Calculated properties

At the DFT (PBEsol) level, Mn$_4$CoIr$_3$ (I4/mmm, No. 139) shows a lowest zone-center optical phonon frequency (negative if imaginary) of 125.7 cm⁻¹.
At the SevenNet-0 (machine-learned potential) level, Ca$_4$Hf$_3$O$_{10}$ (I4/mmm, No. 139) shows a lowest zone-center optical phonon frequency (negative if imaginary) of -140.3 cm⁻¹.